DFT results

CuGe2LaPt (space group #129)
functional: DFT (r2SCAN)
states at the Fermi level: 0.36 per eV per atom

CN7Ta8 (space group #225)
functional: DFT (r2SCAN)
states at the Fermi level: 0.40 per eV per atom

Al3Au2CuZr3 (space group #189)
functional: DFT (r2SCAN)
states at the Fermi level: 0.37 per eV per atom

Fe3Ta5 (space group #193)
functional: DFT (r2SCAN)
states at the Fermi level: 0.90 per eV per atom

Al16Zn13 (space group #217)
functional: DFT (r2SCAN)
states at the Fermi level: 0.29 per eV per atom

Ga3PtRu2Sc3 (space group #189)
functional: DFT (r2SCAN)
states at the Fermi level: 0.60 per eV per atom

Co4MgTb (space group #216)
functional: DFT (r2SCAN)
states at the Fermi level: 1.08 per eV per atom

MgTl2Yb (space group #225)
functional: DFT (r2SCAN)
states at the Fermi level: 0.29 per eV per atom

Se4Ta2Te2V (space group #156)
functional: r²SCAN+rVV10
states at the Fermi level: 0.32 per eV per atom

Hf2Sc3Zn3 (space group #71)
functional: DFT (r2SCAN)
states at the Fermi level: 0.61 per eV per atom

Sc2HfRh5Si2 (space group P4/mbm)
functional: DFT (r2SCAN)
states at the Fermi level: 0.36 per eV per atom

Ga6La2Ni3 (space group #189)
functional: DFT (r2SCAN)
states at the Fermi level: 0.52 per eV per atom

MnZnGa (space group Cmcm)
functional: DFT (r2SCAN)
states at the Fermi level: 0.31 per eV per atom

AgHf2Pt9 (space group #123)
functional: DFT (r2SCAN)
states at the Fermi level: 0.69 per eV per atom

AlGa3Sc5 (space group #193)
functional: DFT (r2SCAN)
states at the Fermi level: 0.59 per eV per atom

Cr3MnPt12 (space group #123)
functional: DFT (r2SCAN)
states at the Fermi level: 1.06 per eV per atom

LaRh2Si2 (space group #129)
functional: DFT (r2SCAN)
states at the Fermi level: 0.60 per eV per atom

C4HfNb3 (space group #221)
functional: DFT (r2SCAN)
states at the Fermi level: 0.31 per eV per atom

La2Ag2Au3 (space group Cmcm)
functional: DFT (r2SCAN)
states at the Fermi level: 0.54 per eV per atom

CaPd2Ge2 (space group I4/mmm)
functional: DFT (r2SCAN)
states at the Fermi level: 0.50 per eV per atom

BTeZr3 (space group #63)
functional: DFT (r2SCAN)
states at the Fermi level: 0.39 per eV per atom

Co3IrLa2P4 (space group #115)
functional: DFT (r2SCAN)
states at the Fermi level: 0.47 per eV per atom

Ba2SrNbO6 (space group P21/c)
functional: DFT (r2SCAN)
states at the Fermi level: 0.39 per eV per atom

Br6CrRb2 (space group #225)
functional: r²SCAN+U+rVV10
states at the Fermi level: 0.85 per eV per atom

Nb2Si4Ti3 (space group #14)
functional: DFT (r2SCAN)
states at the Fermi level: 0.20 per eV per atom

ScTi2 (space group #189)
functional: DFT (r2SCAN)
states at the Fermi level: 0.69 per eV per atom

MgSr3Zn3 (space group #63)
functional: DFT (r2SCAN)
states at the Fermi level: 0.68 per eV per atom

MgPt (space group #221)
functional: DFT (r2SCAN)
states at the Fermi level: 0.45 per eV per atom

Fe2InNb (space group #123)
functional: DFT (r2SCAN)
states at the Fermi level: 0.55 per eV per atom

La7Pt2In2 (space group Imm2)
functional: DFT (r2SCAN)
states at the Fermi level: 1.02 per eV per atom

GaS3Se2Y6 (space group #12)
functional: DFT (r2SCAN)
states at the Fermi level: 0.34 per eV per atom

Hf2TiN2 (space group Pnma)
functional: DFT (r2SCAN)
states at the Fermi level: 0.35 per eV per atom